tetragonal MoSi2 (space group I4/mmm, #139), boron interstitial migration, at the highest-energy transition state for diffusion along [001], B coordinated by 6 Si and 2 Mo / DFT (r2SCAN) / energy ħω of the lower of the two B modes transverse to the diffusion path (frozen lattice) 85 meV / upper local-mode energy ħω_⊥ of boron transverse to the path (frozen host) 91 meV